Computed values

formula	case	theory	remark	nuclear quadrupole interaction constant C_Q(¹¹⁵In) [MHz]
amorphous form of InGaZnO4	In atom (bonded to 6 O; 3.56 Å from the defect) at interstitial H (charge -1; as H on metal; nearest metals Zn at 1.7 Å, In at 1.9 Å, Zn at 2.4 Å, In at 3.1 Å and Ga at 3.5 Å)	LAK on r2SCAN geometries	such values missed their lab check, which had only other elements; a learned potential made the glass; usually not the lowest form at this charge; the sign means little, as η is near 1	-151